First-principles data

| Formula | Space group | Case | Functional | Remark | Result |
|---|---|---|---|---|---|
| amorphous indium gallium zinc oxide with an atomic ratio of In:Ga:Zn = 2:1:3 | - | O atom (bonded to 2 In and 2 Zn; 3.16 Å from the defect) at interstitial H (charge -1; as H on metal; nearest metals Zn at 1.6 Å, In at 1.9 Å, In at 3.1 Å, In at 3.3 Å and Zn at 3.5 Å) | LAK on r2SCAN geometries | such values missed their lab check; a learned potential made the glass; usually not the lowest form at this charge | ¹⁷O QCC (C_Q) 2.81 MHz |
| solid Mn(C3HF4)(CO)5 (C3HF4 has SMILES FC(F)=[C-]C(F)F) | - | molecular crystal, SG P21/c, 4 f.u./primitive cell | PBE0-D4//rev-vdW-DF2 | the same calculation in rev-vdW-DF2 missed its lab check on differences between like compounds; melting and decomposition are ignored; this method overstates metal-organics' vapor pressures, on average over tenfold | decadic logarithm of the saturation pressure p_sat in Pa at -50 °C -0.3; decadic logarithm of the saturation pressure p_sat in Pa at 0 °C 2.9; decadic logarithm of the saturation pressure p_sat in Pa at 25 °C 4.2; decadic logarithm of the saturation pressure p_sat in Pa at 50 °C 5.2; T_sub at a vapor pressure of 1 Torr 259 K |
| amorphous In-Ga-Zn oxide (In:Ga:Zn = 2:1:2) | - | O atom (bonded to 1 In, 1 Ga and 2 Zn; 2.97 Å from the defect) at an O vacancy holding two H (charge 0; as two H on metals; the missing O was bonded to 2 In and 1 Zn; nearest metals Zn at 2.0 Å, In at 2.1 Å, Zn at 2.9 Å, In at 3.1 Å and Zn at 3.4 Å) | r2SCAN | not checked against measurements; a learned potential made the glass; includes a lasting rearrangement of the glass; with the core hole its sign may differ | O 1s binding energy shift in the initial-state approximation, relative to the O mean in the pristine film 0.10 eV; O 1s binding energy shift without final-state effects, relative to the same atom in the absence of the defect -0.31 eV |
| aqueous conversion of [V(C5H7O2)(H2O)4]²⁺ (octahedral, triplet, ligand bound by 2 carbonyl O) to [V(C5H7O2)(H2O)5]²⁺ (capped octahedral, triplet, ligand bound by 2 carbonyl O) | - | balanced by liquid water; ligand, in any protonation state: acetylacetonate | ωB97M-V/SMD//B3LYP-D4 with no outer waters | not checked against measurements | ΔG°(25 °C) 31.6 kJ mol⁻¹ |
| gas-phase dissociative electron attachment e⁻ + Ti(NMe2)3(O2CH) → Ti(NMe2)3 + O2CH⁻ | - | - | ωB97M-V//ωB97X-D3(BJ) | not checked against measurements | minimum energy thermochemically required for the reaction at 0 K 1.44 eV |
| reaction TiCp2* → Ti(Cp)* + (Cp)* on Si-terminated TiSi(210) (axes b < c < a) | - | - | optB88-vdW//rev-vdW-DF2 | this method puts whole depositions too far uphill; the surface itself rearranges | reaction energy E_rxn, non-interacting separate adsorbates -0.22 eV |
| CH3OH* → CH3* + OH* on Co/Si-terminated CoSi2(110) | - | - | r2SCAN+rVV10//rev-vdW-DF2 | not checked against measurements | reaction energy E_rxn, non-interacting separate adsorbates -1.49 eV |
| reaction Ru(CH2CHCHCH2)(PhEt)* → Ru(CH2CHCHCH)(PhEt)* + H* on Ru(10-15) precovered with 5.9 CO per nm² | - | 1.69 nm² cell, PhEt: ethylbenzene | optB88-vdW//rev-vdW-DF2 | the same calculation in rev-vdW-DF2 missed its lab check on clean surfaces' barriers; an adsorbed state may be short-lived | Ea from the adsorbed reactant 0.73 eV |
| aqueous-phase Hf–O bond breaking by the HF2⁻ anion in hafnium silicate modeled by the HfF3-OSi(OH)3 cluster | - | 3 added explicit waters, c(etchant) = 1 mol/L, via initial addition of the new group to the metal | PBE0-D3(BJ)/SMD//B3LYP-D4 | this method missed its lab check; includes the metal's uptake of water; the metal may hold too few waters; forms with a further bridge, which can be much lower, were left out | Gibbs free energy change at 25 °C on going from the separated reactants to transition state 4 (breaking of the Hf-O bond) -88.3 kJ mol⁻¹ |
| 4H-CSi | P63mc | H_i-Ti_Si pair, 4H polytype, charge -1, on the Si site with 4 C at 1.88 to 1.89 Å, atom: Si with 4 C at 1.86 to 1.92 Å, 1.9 Å from the defect | r2SCAN ΔSCF | such values missed their lab check; the frozen core may make Si's shifts 10 to 20% too large | ΔEB(Si 2p) relative to the same site in the perfect lattice -0.46 eV; Si 2p core-level binding energy shift relative to the average over Si sites in the perfect crystal -0.47 eV; initial-state component of the silicon 2p XPS chemical shift, referenced to the same crystallographic site in the defect-free host -0.40 eV; final-state relaxation contribution to the Si 2p BE shift from the perfect-lattice value at the same site -0.06 eV |
| gaseous RhH(SH)Cl3 | - | - | ωB97M-V//ωB97X-D3(BJ) | a species has a lower, rearranged form | spin multiplicity of the ground state 3 |
| CH3OH* → CH3O* + H* on Al/Ru-terminated RuAl(110) | - | - | harmonic transition-state theory on rev-vdW-DF2 | this method missed its lab check on barriers | log10(kf/s⁻¹) at 200 °C 9.6; log10(kf/s⁻¹) at 300 °C 10.2; log10(kf/s⁻¹) at 400 °C 10.7; log10 of the reverse rate coefficient in s⁻¹ per surface site at 300 °C, for unit coverages of the reacting species 1.1; log10 of the reaction probability per gas-surface collision at 300 °C -0.4 |
| Si-Si bond breaking by HF in the presence of H3O⁺ in water for silicon modeled as a SiF3-SiH3 cluster | - | reactants plus 3 explicit H2O, preformed etchant complex conc. 1 M, associative mechanism | r2SCAN-D4/SMD//B3LYP-D4 | this method missed its lab check; the change with temperature is unreliable | log10 of the pseudo-first-order Eyring rate constant per bond in s⁻¹ at 80 °C and 1 mol/L preassociated etchant -7.9 |
| non-crystalline InGaZnO4 | - | reaction Ga-O + CH3OH → Ga-OCH3 + H-O of one molecule with one Ga-O bond, for cleavage of one 1.84 Å bond chosen for its low final-state energy, with attack on Ga bound to 4 O and the leaving O bridging 2 Ga and 1 Zn at 111° and 123° to the cleaved bond | r2SCAN+rVV10 | a learned potential made the glass; other bonds change too; rough, as the saddle's unstable mode wasn't resolved | zero-point vibrational energy (ZPVE) correction to the saddle-point energy relative to the free molecule and the gas-free glass 0.07 eV |
| single-layer ZrSe2 stacked on polar single-layer Ga2Se3 with the α-In2Se3 structure | - | 1×1/1×1 stack, matching strain applied to the polar layer, its polarization P switched away → toward ZrSe2 | rev-vdW-DF2 | not checked against measurements; rough, as the gap is nearly or fully closed | change in electrostatic potential difference (top vacuum minus bottom vacuum) 1.844 V |
| missing O atom near the interface of amorphous La2O3 with amorphous HfO2 | - | within a-La2O3, 4.9 Å beyond interface 1, first shell of 4 La | HSE06 | one site in one model; this method missed its lab check | isotropic 139La hyperfine parameter at the most spin-polarized atom in charge state -1 155.8 MHz |
| a-InGaO (In:Ga = 3:1) | - | O atom (bonded to 3 In and 1 Ga; 2.60 Å from the defect) at an O vacancy holding one H (charge -1; as H on metal; the missing O was bonded to 3 In and 1 Ga; nearest metals Ga at 1.7 Å, In at 1.9 Å, In at 2.4 Å, In at 2.5 Å and In at 3.6 Å) | HSE06 on r2SCAN geometries | such values missed their lab check; a learned potential made the glass; it may ionize in a larger cell; metals trap two of the electrons, and in HSE06 such forms are almost never as stable as charge +1 | ¹⁷O QCC (C_Q) 1.86 MHz |
| the aqueous cleavage of the Y-O bond of Y(OH)F(H2O)-OY(OH)2(H2O) (a cluster model of Y2O3) by HF2⁻ | - | 3 further explicit waters, etchant at 1 mol/L, a path on which the metal first binds the new group | PBE0-D3(BJ)/SMD//B3LYP-D4 | this method missed its lab check; includes the metal's uptake of water; the metal may hold too few waters; forms with a further bridge, which can be much lower, were left out | Gibbs energy of the third transition state relative to the separated reactants (Y-O forms and Y-O breaks, 25 °C) -71.8 kJ/mol |
| bare (110)-oriented tantalum surface | - | ordered monolayer of the thiol C6H5F9S (R-SH → RS* + ½ H2, R = 1H,1H,2H,2H-perfluorohexyl), 3.72 molecules/nm², 2 per cell | rev-vdW-DF2 | this kind of calculation missed its lab check; such changes were mostly too negative | work function change upon coating -0.47 eV |
| gaseous Mg(iPr)2 | - | name: diisopropylmagnesium | B2GP-PLYP-D3(BJ)//ωB97X-D3(BJ) | not checked against measurements | vertical ionization energy 7.47 eV; IE_ad 7.03 eV; EA (adiabatic) 0.23 eV; vertical electron detachment energy of the anion 0.67 eV |
| isolated slab of 8 cation layers cleaved from bulk Fm-3m fluorite CeO2 parallel to (110) | - | HCl adsorbed on both faces, 2 per 42 Å² on each | one-shot HSE06 on r2SCAN+rVV10 orbitals and geometries | this method missed its lab check; sensitive to the arrangement of H; the k-mesh can miss a band edge | ionisation energy from the bulk band edge (face with the higher vacuum level) 8.35 eV; E_vac − E_VBM(bulk) on the side with the lower vacuum level 8.15 eV |
| cubic O3Y2 | Ia-3 | Zr_Y-Al_Y pair, charge 0, spin 1/2, on the Y site with 6 O at a mean 2.28 Å and the Y site with 6 O at a mean 2.28 Å, about C1 symmetry, nucleus: Y with 6 O at 2.24 to 2.39 Å, 3.84 Å from the atom with the most spin | PBEsol on HSE06 geometries | - | net spin within the atom's Voronoi cell 0.104 electrons |
| amorphous Ga-Zn oxide (Ga:Zn = 1:2) | - | O atom (neighbours Zn at 1.95 Å (which has 4 O), Zn at 1.98 Å (3 O), Ga at 2.00 Å (4 O), Zn at 2.10 Å (4 O); 2.28 Å from the defect) at an O vacancy (charge 0; the missing O was bonded to 2 Ga and 2 Zn; nearest metals Ga at 1.5 Å, Zn at 1.5 Å, Ga at 1.9 Å, Zn at 2.9 Å and Ga at 3.5 Å) | r2SCAN with half a core hole | such values missed their lab check; a learned potential made the glass | shift in the O K-edge absorption threshold with respect to the same atom without the defect -0.42 eV; O K-edge XAS spectral centroid relative to that of the same atom in the absence of the defect -0.18 eV |
| C substituting for Si at the coincidence interface of C54 TiSi2(001) with Ta-terminated WC-type TaN(0001) | - | one solute atom per 1.38 nm², matched at 7:19 surface cells, rotated by 4.2°, TaN strained by -1.2% and -1.8%, with a the shortest axis and c the longest | PBEsol | not checked against measurements; an idealized interface, with no sites tried inside the TaN | segregation energy from its most stable form, off the lattice sites beside an empty Si site, in bulk TiSi2 (negative if bound) (most stable site) -2.22 eV |